DFT results

| Formula | Case | Functional | Remark | Result |
|---|---|---|---|---|
| amorphous WO3, OH coverage 4.1 nm⁻² (native WOx model) | reaction O-[C3H9Si]* + MoCl5 → O-MoCl4* + [C3H9Si]Cl at a full inhibitor layer of (dimethylamino)trimethylsilane (bound by SiMe3(NMe2) + H* → SiC3H9* + C2H7N; 2.7 per nm²), 1.46 nm² cell, gas at 10 Pa | transition-state theory on r²SCAN+rVV10 | not checked against measurements; a surface atom is drawn up, over an unknown barrier; an unconfirmed saddle; one patch of a glass that a learned potential made; with estimated vibrations | log10 of the attempt frequency for reaction from the adsorbed state in s⁻¹ at 400 °C 11.1; log10 of the rate constant from the adsorbed state in s⁻¹ at 400 °C -6.4 |
| zinc-blende-type Al0.75Sc0.25N alloyed with B at a cation fraction of 2.08% | stress-free, one quasi-random Al35Sc12BN48 cell | HSE06 on r²SCAN+rVV10 geometries | not checked against measurements | E − E_wz 100.8 meV per formula unit |
| gaseous Bi(OH)3⁻ | doublet, anion of: trihydroxobismuth | ωB97X-D3(BJ) | - | zero-point vibrational energy (ZPVE) 1.026 eV; lowest harmonic vibrational wavenumber 59 cm-1; highest ν_harm 3877 cm-1 |
| amorphous InGaZnO4 generated with a cooling rate of 3 K/ps | Ga atom (neighbours O at 1.84, 1.84 and 2.02 Å; nearest metal Zn at 2.78 Å; 2.04 Å from the defect) with the most spin in its sphere at an O vacancy (charge +1; the missing O was bonded to 1 In, 1 Ga and 2 Zn; nearest metals Zn at 1.9 Å, Ga at 2.0 Å, In at 2.5 Å, Zn at 2.9 Å and Ga at 3.7 Å) | HSE06 on r²SCAN geometries | a learned potential made the glass; this form is never the stable one in HSE06 | l = 0 component of the spin population in the atom's PAW augmentation sphere 0.164 electrons; l = 1 projected spin population in the atom's PAW augmentation sphere 0.126 electrons; d spin density integrated over the atom's PAW sphere 0.005 electrons |
| (111) surface of silicon with one H atop every top-layer Si atom | etch step (*Si)SiCl3 + Cl(g) → *Si• + SiCl4(g) (Cl• breaking the last Si-Si back bond), 1.15 nm² cell | r²SCAN+rVV10 | not checked against measurements | energy of the desorbed gaseous product relative to its adsorbed state 0.31 eV |
| Ru(EtCp)2 adsorbed on α-cristobalite SiO2(101) with 2.4 OSiMe3 and 2.4 OH per nm² | coverage 0.61 per nm², intact | rev-vdW-DF2//r²SCAN+rVV10 | not checked against measurements; one of several forms of this termination | ΔE_ads (negative means binding) -0.60 eV |
| pristine ruthenium (0001) substrate | C atom (in C11H13Hf; bonded to H, 2 C and Hf; one of 8 alike) of reacted HfCp2Me2 (split into C11H13Hf (on Ru) and CH3 (on Ru)), coverage 0.99 per nm² | r²SCAN ΔSCF on r²SCAN+rVV10 geometries | its lab check passed, but had no case like this; other products may be lower; a charge-transfer final state, so the main line may lie higher | binding energy E_b of the carbon 1s level with respect to the Fermi energy after calibration to one experimental line 284.92 eV |
| dissociation of adsorbed CHCH2CHC into adsorbed CCH2CHC and H on Ir(211) | - | RPBE//rev-vdW-DF2 | not checked against measurements | surface reaction energy ΔE, each adsorbate in its own cell -0.59 eV |
| gas-phase dissociation EtCpH → EtCp + H | parent molecule: 1-ethylcyclopentadiene | r²SCAN-D4//ωB97X-D3(BJ) | not checked against measurements | dissociation energy at 0 K 3.20 eV |
| anatase TiO2 with 2 Al for Ti and 1 O vacancy in 8 formula units | lowest arrangement found, (101) film at 0% biaxial strain, space group P-1 | PBEsol | not checked against measurements; the anatase cell is partly reconstructed; for one orientation of the dopants | lowest zone-center optical phonon frequency of the 23-atom cell without LO-TO splitting 66 cm-1; maximum optical phonon frequency at Γ (23-atom cell, LO–TO splitting neglected) 939 cm-1 |
| gaseous Me2SO2 | name: dimethyl sulfone | binary-encounter-Bethe (BEB) theory on Hartree-Fock orbitals with an ωB97M-V threshold | not checked against measurements | electron energy at the ionization cross section maximum 88 eV |
| otherwise H-covered Ge(001)-2×1, with its top layer of Si | band of the Si-H stretch of SiH bonded to two Ge (one mode per cell) at the reacting site after the step Cl* + H* → HCl(g) (with both atoms from the first of two neighbouring top atoms that aren't dimerised (SiH-Cl and SiH-H); each site atom also has an outer H), 2.6 nm² cell | PBEsol | not checked against measurements; the product may have lower forms; rough, from few k-points | infrared intensity per cell, sum of the two in-plane polarizations 1.1 km/mol |
| gas-phase reaction BaH2 → BaH + H | - | a collision-limit estimate on CCSD(T)//PBE0-D3(BJ) | not checked against measurements | maximum possible log10 k∞ at 200 °C, k∞ in s⁻¹ -10.7; maximum possible log10 k∞ at 300 °C, k∞ in s⁻¹ -6.1; maximum possible log10 k∞ at 400 °C, k∞ in s⁻¹ -2.9 |
| the second intermediate in the aqueous cleavage of the B-N bond of B(OH)2-NHB(NH2)2 (a cluster model of boron nitride) by F⁻ | 3 further explicit waters, etchant at 1 mol/L, associative path; at this point: adduct | ωB97M-V/SMD//B3LYP-D4 | - | B-N WBO (bond to leaving group) 0.55; IAO charge on the central B atom 0.93 e; IAO-derived partial atomic charge on the N being displaced -0.75 e; bond order (Wiberg) of the new B–F linkage 0.69 |
| the gas-phase reaction Al(hfac)Cl2 → AlCl2 + hfac | hfac: hexafluoroacetylacetonate | ωB97M(2)//PBE0-D3(BJ) | not checked against measurements | ΔH_298K of reaction 573.4 kJ/mol |
| the reaction SiH3CH3* → SiH2CH3* + H* on Si-terminated Mo3Si(110) | - | harmonic transition-state theory on rev-vdW-DF2 | this method missed its lab check on barriers | log10(k_f/s⁻¹) at 200 °C 10.1; log10(k_f/s⁻¹) at 300 °C 10.6; log10(k_f/s⁻¹) at 400 °C 10.9; log₁₀(k_−1/s⁻¹), reverse step, per site with θ = 1 for each reacting adsorbate, T = 300 °C 10.5; log10 γ at 300 °C, γ = reaction probability per gas-surface collision 0.0 |
| reaction Nb(SH)5(g) + e⁻ → Nb(SH)4(g) + SH⁻(g) | - | B2GP-PLYP-D3(BJ)//ωB97X-D3(BJ) | not checked against measurements | 0 K thermochemical threshold energy 0.03 eV |
| clean (111) surface of copper | reaction [C2H2O2]H* + RuO4 → [C2H2O2]ORuO2(OH)* at a full inhibitor layer of acetic acid (bound by AcOH → C2H3O2* + ½ H2; 6.7 per nm²), 1.48 nm² cell | r²SCAN+rVV10 | not checked against measurements; from a constrained structure, not a true saddle; the adsorbed precursor is ionized, so this holds only at about one per cell | transition-state energy relative to the adsorbed state 0.19 eV |
| gas-phase reaction SnCl3(acac) → SnCl2(acac) + Cl | acac: acetylacetonato | CCSD(T)//PBE0-D3(BJ) | - | ΔH_diss(298 K) of the bond 340.4 kJ/mol |
| electron-impact fragmentation of NbF2Cl3 gas into the cation NbF2Cl2⁺ and the atomic anion Cl⁻ | - | PBE0-D3(BJ)//ωB97X-D3(BJ) | not checked against measurements | 0 K thermochemical threshold energy 7.72 eV |
| BuOH adsorbed on bare θ-TaN(0001), ending in Ta | coverage 1.12 per nm², intact | r²SCAN+rVV10 | this method missed its lab check; the surface is metastable, as it has a lower form; at best metastable, as a reacted form is lower in r2SCAN+rVV10 | ΔE_ads (negative means binding) -1.40 eV |
| the first transition state in the aqueous cleavage of the Si-Si bond of SiH2(OH)-Si(GeH3)3 (a cluster model of SiGe) by OH⁻ | 3 further explicit waters, etchant at 1 mol/L, associative path; at this point: Si-O forms | B3LYP-D4/C-PCM | - | Si–Si distance to the leaving group 2.343 Å; imaginary frequency (absolute value) 92 cm-1; length of the partially formed Si-O bond 2.545 Å; ∠(forming bond, bond to LG) 80 degrees |
| gaseous Hf(OH)⁻ | triplet, anion of: hydroxohafnium | ωB97M-V//ωB97X-D3(BJ) | the singlet is spin-contaminated, so the true gap is probably about twice this; an electronic state is unsure; more diffuse functions might bind the anion more; the ion is at best metastable | ΔE(triplet → singlet) excluding zero-point energy 0.14 eV |
| amorphous indium gallium zinc oxide with an atomic ratio of In:Ga:Zn = 3:1:2 | O atom (bonded to 1 In and 2 Ga; 3.29 Å from the defect) at interstitial H (charge -1; as H on metal; nearest metals In at 1.8 Å, In at 2.1 Å, Zn at 2.6 Å, Ga at 3.1 Å and In at 3.2 Å) | r2SCAN | not checked against measurements; a learned potential made the glass; usually not the lowest form at this charge; without the cell's charged background, about 0.2 eV higher per unit of positive charge; with the core hole its sign may differ | initial-state O 1s core-level binding energy shift relative to the O average in the defect-free film 0.21 eV; ΔE_B(O 1s, initial state) with respect to the same site in the defect-free cell 0.09 eV |